Simulation summary

Formula  Space group  System  Method  Frequency below which heat is carried in 100 nm grains (50%) [cm-1]  Frequency below which heat is carried in 100 nm grains (90%) [cm-1]
Ca2TaWO6  P21/c  at 600 K  r²SCAN+U  74  305
YF$_3$ (yttrium(III) fluoride)  #63  at 300 kelvin  r2SCAN  108  239
Gd$_3$WO$_6$(BO$_3$)  #173  at 300 kelvin  r2SCAN  55  193
Na$_3$SbO$_4$ (trisodium antimonate)  #13  at 300 kelvin  r2SCAN  79  392
Ca$_6$Se$_5$S  #12  at 600 kelvin  r²SCAN+rVV10  83  136
YBiSe$_3$  #160  at 300 kelvin  r²SCAN+rVV10  47  95
In$_2$TeS$_4$  #87  at 300 kelvin  r²SCAN+rVV10  49  118
t-CPPD (Ca$_2$P$_2$O$_7$·2H$_2$O)  -  at 300 kelvin  r2SCAN  64  185
YCuSeS  P3m1  at 300 K  r2SCAN  47  148
ordered ZrSe$_{0.5}$S$_{1.5}$  #31  at 300 kelvin  r²SCAN+rVV10  63  134
Mg$_2$GeI$_6$  #162  at 300 kelvin  r²SCAN+rVV10  35  66
BaZnTe2O7  Ama2  at 600 K  r2SCAN  58  346
GeSiS4  I-4  at 300 K  r2SCAN  70  147
La$_6$RhO$_{12}$  #148  at 600 kelvin  r2SCAN  55  154
GaCrF$_6$  #148  at 600 kelvin  r²SCAN+U  94  272
SrSb2O6  P63/mcm  at 300 K  r2SCAN  88  298